{"formula": "monoclinic HfO2", "sg": "P21/c", "case": "W interstitial defect, charge -1, spin 1/2, about C1 symmetry, nucleus: Hf with 7 O at 2.04 to 2.23 Å, 5.24 Å from the atom with the most spin", "xc": "DD-PBE0 on HSE06 geometries", "remark": "hardly checked against measurements for such a metal; the isotropic part lacks core polarization", "isotropic ¹⁷⁷Hf hyperfine coupling a [MHz]": 12.6, "axial ¹⁷⁷Hf hyperfine coupling b (A∥ = a + 2b) [MHz]": 1.07}